Calculated properties

[DFT-r2SCAN] CoAg2Cu (No. 25), Fe dopant on a Cu site (FeCu), 1-in-8 replacement (remark: doubtful: the cells may be in different spin or electronic states, so their differences needn't come from the stated change): substitution energy = -0.23 eV
[PBEsol+DMFT] ScMn2Al5 (No. 139), neutral Al-on-Sc antisite (AlSc), 32-site supercell: largest lasting moment of a d shell in the paramagnet = 2.750 μB, largest instantaneous moment of a d shell = 3.095 μB
[DFT-r2SCAN] CaPt4Al6 (P-6m2), neutral Pt-on-Ca antisite, 66-atom cell, from the pure elements: defect formation energy = 3.47 eV
[DFT-r2SCAN] Cu6MnO8 (No. 139), Al dopant on a Cu site (AlCu), 1-in-12 replacement (remark: doubtful: the result may have an error that comes from the set-up or the analysis): largest spin moment on one atom = 3.623 μB
[r²SCAN+rVV10] MgAs3P (No. 7) (remark: doubtful: it includes the strain energy of another functional's geometry): energy of mixing from MgP4 and MgAs4 in the P21/c structure = 22.49 meV/atom
[DFT (LDA)] MnSbS2Cl (No. 62), P dopant on a S site (PS) (5-fold site), 1-in-16 replacement (remark: not the ground state): net spin moment of the cell = 39 μB, largest spin moment on one atom = 4.687 μB
[DFT-r2SCAN] (100) TaZn8 surface (No. 139), thickness t = 8.2 Å: mean distance to the nearest neighbour = 2.546 Å, distance between the film's outermost nuclei = 7.039 Å, shortest distance between two atoms = 2.476 Å
[DFT-HSE06] MgZn5S5Te (No. 156), neutral S vacancy (VS) (site 1 of 5), pure-element reservoirs, 48-atom supercell (remark: doubtful: it includes the strain energy of another functional's geometry): defect formation energy = 4.05 eV